Computed values

TaMnIrAl [F-43m] by LAK -> hole mass (harmonic mean over directions) 0.540 m_e
ordered Mg0.25Cd0.25Zn0.5S [I-4] by rev-vdW-DF2 -> hole mass (harmonic mean over directions) 0.420 m_e
ordered Ga0.5Al0.5BN2 [Amm2] by PBEsol -> hole mass (harmonic mean over directions) 0.618 m_e, shear modulus (Hill average) 179.3 GPa, Young's modulus (Hill average) 439.4 GPa, Poisson's ratio (Hill average) 0.225, Vickers hardness (empirical estimate) 27.07 GPa
Au2CdSiSe2STe [Cm] by r²SCAN -> hole mass (harmonic mean over directions) 0.402 m_e, highest zone-centre vibration of the computed cell 491.8 cm⁻¹, energy of mixing from Au2CdSiS3Te and Au2CdSiSe3Te in the Cm structure 2.925 meV/atom
SnGe2Br6 [C2/m] by rVV10 (remark: doubtful) -> hole mass (harmonic mean over directions) 1.787 m_e
ordered CsPbBr0.5Cl2.5 [Cm] by PBEsol -> hole mass (harmonic mean over directions) 0.815 m_e, shear modulus (Hill average) 7.46 GPa, Young's modulus (Hill average) 19.82 GPa, highest zone-centre vibration of the computed cell 223.9 cm⁻¹, energy of mixing from CsPbBr3 and CsPbCl3 in the Cmcm structure 0.194 meV/atom, Poisson's ratio (Hill average) 0.329
Fr2TlInBr6 [Fm-3m] by r²SCAN -> hole mass (harmonic mean over directions) 0.609 m_e
ordered Sr0.25Ca0.75ClBr [Cm] by PBEsol (remark: doubtful) -> hole mass (harmonic mean over directions) 1.558 m_e
Cu2ZnGa2Se5 [Cm] by r2SCAN+SOC (remark: doubtful: the gap is so narrow that the bands may be inverted) -> hole mass (harmonic mean over directions) 0.182 m_e
ZnPb4SSe4 [Imm2] by TASK (remark: doubtful) -> hole mass (harmonic mean over directions) 0.224 m_e
SrPb4Se2S3 [Immm] by r²SCAN -> hole mass (harmonic mean over directions) 0.202 m_e, highest zone-centre vibration of the computed cell 224.6 cm⁻¹, energy of mixing from SrPb4Se5 and SrPb4S5 in the Immm structure 15.25 meV/atom
TiSn3C4 [P3m1] by r²SCAN -> hole mass (harmonic mean over directions) 0.438 m_e